With B2GP-PLYP-D3(BJ)//ωB97X-D3(BJ), we obtain for the gas-phase dissociative ionization e⁻ + Ru(allyl)(CO)3 → Ru(CO)3⁺ + allyl + 2 e⁻ (remark: not checked against measurements) a thermochemical threshold energy at 0 K of 10.46 eV.
With HSE06-D3//r2SCAN+rVV10, we obtain for AlMe3 adsorbed on fluorinated bixbyite In2O3(111), with 10.1 F per nm² (adsorbed as the whole molecule, 0.56 per square nanometre) (remark: not checked against measurements; partly dissociated, with a bond stretched by over 18%; one of several forms of this termination; counts from the monomer, though the vapour can be largely dimers; at best metastable, as a reacted form is lower in r2SCAN+rVV10) an adsorption energy (negative if bound) of -2.22 eV.
Calculations on the point defect V_{Ga} in zinc blende GaAs (F-43m, #216) (spin-polarized, total moment 2 μB at charge state -1 and 1 μB at charge state -2) with HISS (remark: from an extrapolated curve; such barriers missed their lab check, and real ones can be far lower) yield a classical capture barrier from the configuration-coordinate curves (electron capture at charge -1) of 0.47 eV.
With HSE06 on r2SCAN geometries, we obtain for an In atom (bonded to 5 O; 3.91 Å from the defect) at interstitial H (charge -1; as H on metal; nearest metals Zn at 1.6 Å, In at 2.0 Å, Zn at 2.5 Å, Zn at 2.5 Å and Ga at 3.0 Å) in non-crystalline InGaZnO4 (remark: such values missed their lab check, which had only other elements; a learned potential made the glass; usually not the lowest form at this charge) a quadrupole coupling C_Q of ¹¹⁵In of 248 MHz.
Calculations on an In atom (neighbours O at 2.06, 2.07, 2.14, 2.16 and 2.34 Å; nearest metal In at 3.34 Å; 3.65 Å from the defect) at an O vacancy holding one H (charge 0; as H on metal; the missing O was bonded to 2 Ga and 1 Zn; nearest metals Ga at 1.7 Å, Zn at 1.9 Å, Ga at 1.9 Å, Ga at 2.9 Å and Zn at 3.5 Å) in a-In–Ga–Zn–O with cation ratio In:Ga:Zn = 1:3:2 with DFT-r2SCAN (remark: a learned potential made the glass; this form is never the stable one in HSE06) yield a net s spin on the atom (in its PAW sphere) of 0.002 electrons, a net p spin on the atom (in its PAW sphere) of 0.001 electrons and a net d spin on the atom (in its PAW sphere) of 0.000 electrons.
With DFT-r2SCAN, we obtain for the Σ19 (116)[1-10] symmetric tilt grain boundary in fcc Cu (remark: not checked against measurements; a lower structure may exist; the work of separation may be too high; may not be converged; the cut leaves faces that lie above the crystal's plain ones; may depend on the cell's size) a work of separation of 3.09 J/m².
With ωB97M-V/C-PCM//B3LYP-D4, we obtain for the bond-cleaving attack of water, assisted by ethylenediamine (en), on the Si–N bond of the Si3N4 cluster model Si(NHSiH3)2F-NHSiH3 in the aqueous phase (3 added explicit waters, c(etchant) = 1 mol/L, associative path instead of the lowest path located) (remark: this method missed its lab check; ωB97M-V's Si-N barriers are far below those from measured etch rates) a Gibbs energy barrier at 25 °C (largest rise from the reactants or any minimum reached first) of 48.0 kJ/mol.
With DFT-HSE06, we obtain for the O_{N}-Ge_{Al} associate in wurtzite AlN (most stable geometry for each charge state) (remark: not checked against measurements) a transition level above the valence band top at a hydrostatic volume change of -1.5% (0/-2) of 5.430 eV, a transition level above the valence band top at a hydrostatic volume change of +1.5% (0/-2) of 5.276 eV, a transition level above the valence band top at -2% biaxial strain in the (001) plane (0/-2) of 5.571 eV, a transition level above the valence band top at +2% biaxial strain in the (001) plane (0/-2) of 5.098 eV, a transition level above the valence band top at -1% strain under uniaxial stress along [100] in the most favourable orientation (0/-2) of 5.407 eV and a transition level above the valence band top at +1% strain under uniaxial stress along [100] in the most favourable orientation (0/-2) of 5.310 eV.
With ωB97M-V//PBE0-D3(BJ), we obtain for the gas-phase reaction As(OEt)3 + NH3 → As(NH2)(OEt)2 + EtOH (remark: not checked against measurements; the barrier from the reactants' complex may be much higher) an activation enthalpy at 298 K (one step, from separated reactants) of 92.1 kJ/mol, a Gibbs energy of activation at 298 K and 1 bar (one step, from separated reactants) of 141 kJ/mol, a Gibbs energy of activation at 500 K and 1 bar (one step, from separated reactants) of 173 kJ/mol and a Gibbs energy of activation at 700 K and 1 bar (one step, from separated reactants) of 206 kJ/mol.
With ωB97M-V//ωB97X-D3(BJ), we obtain for the reaction GeN(g) → Ge(g) + N(g) (parent molecule: germanium mononitride) (remark: not checked against measurements; an atom's spin-orbit lowering may be too small) a bond dissociation energy at 0 K of 3.46 eV.
With rev-vdW-DF2, we obtain for the surface step CH3NC(CH3)O* + O* → CH3NC(CH2)O* + OH* on the (10-11) face of ruthenium (remark: the barrier may be too low, as DFT didn't follow the whole path) a C-H distance in the transition state (breaking bond) of 1.53 Å, a H-O distance in the transition state (forming bond) of 1.14 Å, a magnitude of the transition state's imaginary frequency (rigid slab) of 791 cm-1, a net Bader charge on the adsorbate in the transition state of -1.36 e and a zero-point correction to the forward barrier of -0.12 eV.
With DFT-r2SCAN, we obtain for a Zn atom (neighbours O at 1.87, 1.99, 2.02 and 2.03 Å; nearest metal Zn at 2.95 Å; 4.84 Å from the defect) at an O vacancy holding one H (charge 0; as H on metal; the missing O was bonded to 2 Ga and 1 Zn; nearest metals In at 1.9 Å, Zn at 2.2 Å, Ga at 2.7 Å, In at 3.0 Å and Ga at 3.1 Å) in a-In–Ga–Zn–O with cation ratio In:Ga:Zn = 1:1:2 (remark: not checked against measurements; a learned potential made the glass; it may ionize in a larger cell; the isotropic part lacks core polarization; this form is never the stable one in HSE06) an isotropic ⁶⁷Zn hyperfine coupling of 16.8 MHz, a principal ⁶⁷Zn hyperfine value (smallest in size) of 15.5 MHz, a principal ⁶⁷Zn hyperfine value (middle in size) of 16.1 MHz and a principal ⁶⁷Zn hyperfine value (largest in size) of 18.9 MHz.
Calculations on C on N's site next to a vacancy of N in beta-Si3N4 (P63/m) (charge +1, spin 1/2, on the N site with 3 Si at a mean 1.74 Å and the N site with 3 Si at a mean 1.74 Å, about C1 symmetry, nucleus: Si with 4 N at 1.72 to 1.75 Å, 4.47 Å from the atom with the most spin) with DFT-HSE06 (remark: this charge is never the stable one) yield a net spin on the atom (in its Voronoi cell) of 0.003 electrons, a net s spin on the atom (in its PAW sphere) of 0.001 electrons and a net p spin on the atom (in its PAW sphere) of 0.002 electrons.
With r2SCAN+rVV10, we obtain for HfO2:Y,Ta (6.25 and 6.25 cat%, respectively) in the monoclinic P21/c phase (epitaxially strained to the (001) plane of the polar phase at -2% biaxial strain, in its own lowest-energy orientation, single Hf28Y2Ta2O64 SQS) a mean Born effective charge of Y of 3.97 e, a mean Born effective charge of Hf of 5.16 e, a mean Born effective charge of Ta of 6.21 e and a mean Born effective charge of O of -2.58 e.
With scalar-relativistic Hartree-Fock, we obtain for an isolated system of one neutral iron atom and one neutral silver atom (b = 0 trajectory on the lowest electronic state found, as a function of relative translational energy) (remark: not checked against measurements) a distance of closest approach (at 1 eV) of 2.149 Å, a distance of closest approach (at 3 eV) of 1.933 Å, a distance of closest approach (at 10 eV) of 1.643 Å, a distance of closest approach (at 30 eV) of 1.376 Å, a distance of closest approach (at 100 eV) of 1.073 Å and a distance of closest approach (at 300 eV) of 0.823 Å.
Calculations on rutile TiO2 with 2 Al for Ti and 1 O vacancy in 8 formula units (lowest arrangement found, (110) film at +2% biaxial strain, space group Cm, the ideal rutile cell's axes a ≤ b, single domain at 0 K and fixed strain) with DFT (LDA) (remark: the same calculation in r2SCAN+rVV10 missed its lab check; the cell is polar, so this may be a frozen ferroelectric's response; undoped rutile TiO2 comes out much too soft) yield a lowest principal static permittivity of 44.5, a middle principal static permittivity of 47.8 and a highest principal static permittivity of 88.6.
Calculations on the point defect Se_{O} in wurtzite ZnO (charge +1, spin 1/2, about C1 symmetry, nucleus: Zn with 3 O at 1.93 to 1.95 Å and 1 Se at 2.39 Å, 2.39 Å from the atom with the most spin) with DD-PBE0 on HSE06 geometries yield a quadrupole coupling eQVzz/h of ⁶⁷Zn of 30.0 MHz and a net spin on the atom (in its Voronoi cell) of 0.024 electrons.
Calculations on substitutional Sb at the Co site 4.1 Å below the Al/Co-terminated CoAl(110) surface with RPBE on rescaled rev-vdW-DF2 geometries (remark: the same calculation in rev-vdW-DF2 missed its lab check on pure metals) yield a substitution energy (Sb taken from gaseous SbH3 minus 3/2 H2, Co returned to ferromagnetic solid Co) of 3.34 eV.
With r2SCAN+rVV10, we obtain for the etch step *Hf + *OH + HF(g) → *Hf-F + H2O(g) (HF turning OH into H2O) on amorphous HfO2 surface bearing 6.7 OH per square nanometre (cell area 1.19 nm²) (remark: not checked against measurements; a better way to the gas may need less; one patch of a glass that a learned potential made; other bonds change too) a desorption energy of the gaseous product of 0.97 eV.
With r2SCAN+rVV10, we obtain for NH2 on a-Al2O3 with 7.2 F per nm² (adsorbed as the whole molecule, 0.90 per square nanometre) (remark: one small patch, and a learned potential made the glass; the surface is metastable, as it has a lower form) a net Bader charge on the adsorbate of 0.01 e, a vacuum level shift on adsorption of -0.95 eV and a magnitude of the adsorbate's Hirshfeld spin moment of 0.92 μB.
Calculations on Hf0.5Zr0.5O2:Ce (Pca2₁, Ce on 6.25% of cation sites) (0% biaxially strained (111) film, disorder represented by a single Hf15Zr15Ce2O64 SQS, concerted polarization flip via Pbcm as the oxygens pass between cations from one side of their plane to the other) with DFT-PBEsol (remark: the same calculation in r2SCAN+rVV10 missed its lab check; real films switch at far lower fields) yield an intrinsic coercive field from the path's steepest slope (forward) of 15.9 MV/cm and an intrinsic coercive field from the path's steepest slope (backward) of 16.1 MV/cm.
Calculations on the gas-phase reaction AlH2(OiPr) → AlH + iPrOH with PBE0-D3(BJ) (remark: not checked against measurements) yield a reaction enthalpy at 298 K of 250.6 kJ/mol and a reaction entropy at 298 K and 1 bar of 141 J/(mol K).
Calculations on EtCOOH adsorbed on Ir(111), with a quarter layer of O in fcc hollows (2×2) (adsorbed as the whole molecule, 0.98 per square nanometre) with rev-vdW-DF2 (remark: at best metastable, as a reacted form is lower in r2SCAN+rVV10) yield a shortest bond from adsorbate O to surface Ir of 2.13 Å.
With r2SCAN+rVV10//rev-vdW-DF2, we obtain for the reaction W(N(CH3)2)2* → W(CH3NCH2)(N(CH3)2)* + H* on W(110) (remark: this method puts whole depositions too far uphill) a reaction energy (each species adsorbed separately) of -0.92 eV.
With DFT-HSE06, we obtain for wurtzite-type AlN with magnesium substituted on 12.5% and tin on 12.5% of the cation sites (zero external stress, random alloy modelled by one Al36Mg6Sn6N48 SQS) a longitudinal sound speed along c at open circuit of 9.44 km/s.
With rev-vdW-DF2, we obtain for the transition state for diffusion of H into the Si-terminated tetragonal WSi2(112) surface (the most weakly bound atom of an adsorbed layer of 9.7 H atoms/nm² (8 per cell), with the others left on the surface, between its most stable site up to 2.15 Å deep and that 2.15 to 4.3 Å deep) a largest displacement of a host atom (in the cell, from all its H atoms together) of 0.38 Å and a strain energy of the host lattice (in the cell, from all its H atoms together) of 0.66 eV.
Calculations on dissociative electron attachment to gas-phase CFClI yielding I⁻ and CFCl with r2SCAN-D4//ωB97X-D3(BJ) (remark: not checked against measurements) yield a thermochemical threshold energy at 0 K of -1.47 eV.
Calculations on the transition state of the gas-phase abstraction SiHCl3 + H → SiCl3 + H2 (doublet path) with ωB97X-D3(BJ) yield a magnitude of the imaginary frequency of 1088 cm-1, a total Hirshfeld charge on the first reactant's atoms of 0.00 e and a net spin population on the first reactant's atoms of 0.36.
Calculations on the reaction Si2H6(g) + Cl* → SiH3* + SiH3Cl(g) (exchange with a surface group; the two bonds swap partners) at a surface Ge atom next to Si on chlorine-passivated silicon (001) surface with 2×1 periodicity (surface supercell of 2.36 nm²) with rev-vdW-DF2//r2SCAN+rVV10 (remark: not checked against measurements; includes a rearrangement after desorption) yield an overall barrier (largest rise from any state to a later one, desorption included) of 2.02 eV.
With DFT-r2SCAN, we obtain for C on Si's site next to Zn on Si's site in diamond cubic Si (Fd-3m) (charge -1, Cs but nearly C3v symmetry, atom: the defect's C, with 3 Si and 1 Zn as neighbours) an on-site force constant (stiffest axis, with all other atoms held) of 16.7 eV/Å², an on-site force constant (middle axis, with all other atoms held) of 16.1 eV/Å² and an on-site force constant (softest axis, with all other atoms held) of 10.6 eV/Å².
Calculations on the band of the skeletal bend at OH bonded to two Sr and Ti (mixed with the skeletal bend at OH bonded to two Sr; 3 modes per cell) on hydroxylated tetragonal SrTiO3(001), SrO-ended, with 3.3 OH that bridge two Sr and 3.3 lattice OH per nm² (1.2 nm² cell) with r2SCAN+rVV10 (remark: the real surface's full reconstruction is left out; less sure, as it couples to atoms that were held) yield a share of the named motion in the band of 67 %.
With LAK on r2SCAN geometries, we obtain for an O atom (bonded to 2 In and 1 Ga; 3.08 Å from the defect) at an O vacancy holding one H (charge -1; as H on metal; the missing O was bonded to 3 In; nearest metals Ga at 1.6 Å, In at 2.1 Å, In at 2.1 Å, In at 2.2 Å and In at 3.9 Å) in a-In–Ga–Zn–O with cation ratio In:Ga:Zn = 10:1:1 (remark: such values missed their lab check; a learned potential made the glass; it may ionize in a larger cell; metals trap two of the electrons, and in HSE06 such forms are almost never as stable as charge +1) a quadrupole coupling C_Q of ¹⁷O of 5.12 MHz.